compound  symmetry  theory  R at λ = 450 nm [%]  R at λ = 550 nm [%]  R at λ = 633 nm [%]  R at λ = 650 nm [%]
Zr4CS5  C2/m  r²SCAN  36  38  42  42